{"formula": "InBi (indium monobismuthide)", "sg": "P4/nmm", "case": "P_In, 1/16 substitution", "xc": "PBEsol", "lattice constant a [Å]": 4.927, "lattice constant c [Å]": 4.791, "mean distance from the doped site to its 12 nearest neighbours [Å]": 3.399, "change in volume per atom [%]": -0.718}
{"formula": "Ca8Al11NiO26", "sg": "P-4", "xc": "r2SCAN", "largest spin moment on one atom [μB]": 1.973}
{"formula": "Ta4GaTe4Se4", "sg": "F-43m", "case": "Ge_Ga, 1/4 substitution", "xc": "r2SCAN", "lattice constant a [Å]": 10.96, "mean distance from the doped site to its 4 nearest neighbours [Å]": 2.600, "change in volume per atom [%]": 0.098}
{"formula": "Hg2Zn3Se5(100) slab", "sg": "Imm2", "case": "8.2 Å thick film", "xc": "r2SCAN", "electron affinity [eV]": 4.27}
{"formula": "RbLuO2", "sg": "P63/mmc", "xc": "r2SCAN+D3(BJ)", "formation energy [eV per atom]": -3.02}
{"formula": "MgPbSnSe3(11-20) slab", "sg": "P3m1", "case": "10.3 Å thick film", "xc": "PBEsol", "ionization energy [eV]": 4.44}
{"formula": "GdPtP(11-20) slab", "sg": "P-6m2", "case": "4.1 Å thick film", "xc": "r2SCAN", "density of states within about 0.2 eV of the Fermi level [states/eV per atom]": 0.391, "spin polarisation near the Fermi level [%]": 43.88, "largest spin moment on one atom [μB]": 6.808}
{"formula": "Ba3SSe2", "sg": "P-3m1", "case": "N_S, 1/4 substitution", "xc": "TASK", "net spin moment of the cell [μB]": 1, "largest spin moment on one atom [μB]": 0.354}